DFT results

We ran r2SCAN on LiSmS2 [P6_3mc] and found that its volumetric mass density is 4.22 g/cm3 and its decomposition energy (negative if stable) is 32 meV atom⁻¹.
When NaBaFe4O8 [P-31m] is calculated with r2SCAN+U, the net spin moment is 0.07 μ_B/atom.
When Na2MnRhP2 [P4/nmm] is calculated with r2SCAN, the net spin moment is 0.00 μ_B/atom.
We ran r2SCAN+rVV10 on HgSi2O4Cl2 [R-3m] and found that its net spin moment is 0.00 μ_B/atom.